Within DFT (PBEsol), BaAlGaSe4 [Ama2] (-3% uniaxial strain along [001]) is found to have a total (electronic + ionic) dielectric constant of 9.6.
LiTaIrAl [F$\bar{4}$3m] ((001) in-plane biaxial strain of +3%) was studied in DFT (r2SCAN), where its total (electronic + ionic) dielectric constant equals 33.3.
TiPdGe [F$\bar{4}$3m] was studied in DFT (PBEsol), where its total (electronic + ionic) dielectric constant equals 26.2.
FrRb$_2$Ag$_3$P$_2$ [R$\bar{3}$m] was studied in DFT (PBEsol) (remark: doubtful), where its total (electronic + ionic) dielectric constant equals 12.7.
Within DFT (r2SCAN), NaAlPH [P6$_3$mc] (at p = 7.5 GPa) is found to have a total (electronic + ionic) dielectric constant of 8.1.
Within DFT (PBEsol), Rb$_2$SrSnTe$_4$ [I$\bar{4}$2m] (remark: doubtful) is found to have a total (electronic + ionic) dielectric constant of 10.5.
Within r²SCAN+D3(BJ)-ATM, TiSiO$_4$ (titanium orthosilicate) [I$\bar{4}$m2] is found to have a total (electronic + ionic) dielectric constant of 14.1. When Ti0.5Si0.5O2 (alloy) is measured, the static permittivity is 23 (sol-gel film calcined at 600 C, 0.5 kHz to 13 MHz, approximate).
Within DFT (PBEsol), KAsF$_6$ (potassium hexafluoroarsenate) [R$\bar{3}$] (-3% uniaxial strain parallel to [0001]) is found to have a total (electronic + ionic) dielectric constant of 7.0.
Within DFT (PBEsol), CaMgHfZrN$_4$ [P2/m] (remark: doubtful) is found to have a total (electronic + ionic) dielectric constant of 67.6.
HfTiGe$_2$C$_4$ [P3m1] was studied in DFT (r2SCAN), where its total (electronic + ionic) dielectric constant equals 16.8.
LaNbO$_4$ (lanthanum niobate) [Cmc2$_1$] was studied in DFT (PBEsol), where its total (electronic + ionic) dielectric constant equals 114.5. Experiment gives LaNbO4 (C2/c) a static permittivity of 20 (ceramic, at microwave frequency).
Within DFT (PBEsol), SrO$_3$ [Aea2] (at p = 10 GPa) is found to have a total (electronic + ionic) dielectric constant of 8.9.
Within DFT (r2SCAN), InPSSe$_3$ [P1] is found to have a total (electronic + ionic) dielectric constant of 9.3.
K$_2$TlCl$_3$ [Immm] was studied in DFT (PBEsol), where its total (electronic + ionic) dielectric constant equals 9.9.
Within DFT (PBEsol), YNaSSe [Cmmm] is found to have a total (electronic + ionic) dielectric constant of 27.6.
Within DFT (r2SCAN), Sr$_5$Se$_4$Te [I4/m] is found to have a total (electronic + ionic) dielectric constant of 10.9.